First-principles data

According to r2SCAN, YCuOSe (100) (No. 129) (d_slab = 7.7 Å) has an ionization energy of 3.66 eV.